Calculated properties

OFR2 predicts that HfZrCN (space group P4/mmm) has an average DOS within approximately ±0.2 eV of the Fermi level of 0.233 states/eV per atom and a ⟨vF⟩ of 8.618 10⁵ m/s.
DFT-HSE06 gives orthorhombic lutetium aluminum tantalum oxide LuAlTa2O8 (space group Cmmm) a computed direct gap Eg,dir of 4.066 eV.
DFT-r2SCAN gives tetragonal silver cadmium tin selenide Ag2CdSnSe4 (space group I-42m) (+1.5% biaxial strain parallel to (110)) a volume of 28.4 Å^3/atom.
DFT-PBEsol predicts that tetragonal intermetallic NiCuIn4 (space group I422) has a room-temperature resistivity of 9.7 μΩ-cm.
DFT-r2SCAN predicts that cubic intermetallic RhCu2 (space group Fd-3m) has an average DOS within approximately ±0.2 eV of the Fermi level of 0.938 states/eV per atom, a spin polarization near the Fermi level of -68.60 % and a maximum local spin moment of 0.655 Bohr magnetons.
DFT-HSE06 gives GdInAl3 (space group I4mm) (remark: not the ground state) an average DOS within approximately ±0.2 eV of the Fermi level of 0.453 states/eV per atom, a spin polarization near the Fermi level of -1.83 %, a c11 of 67.16 GPa, a c12 of 70.83 GPa, a c13 of 59.75 GPa and a c33 of 96.90 GPa.
DFT-HSE06 predicts that TaNb3B3C (space group Cm) (remark: doubtful: the cell and its end members may not have kept one structure) has an enthalpy of mixing ΔH_mix from the Cm end members TaNb3B4 and TaNb3C4 of 192.3 meV per atom.
OFR2 gives orthorhombic intermetallic MoNi3 (space group Pmmm) an enthalpy of formation of -0.01 eV per atom.